DFT results

With PBE+D3(BJ), we obtain for PbSnAs₂ (R3m) an average volume per atom of 33.6 A^3/atom.